ZrSc5Ru2Pt4 in I4/mmm
functional: r²SCAN+D3(BJ)+SOC
calculated bandgap: 0.00 eV

trigonal ZnMg₂O₃ in P3̄m1
functional: DD-r²SCANH
calculated bandgap: 6.56 eV

tetragonal FeLaGe₃ in I4mm, ε_biax = -2.25% in the (001) plane, all other strains zero
functional: GGA-PBEsol
calculated bandgap: 0.00 eV

Cd2ZnTe3 in P3m1, +0.5% biaxial strain in the (0001) plane
functional: B3LYP
calculated bandgap: 1.72 eV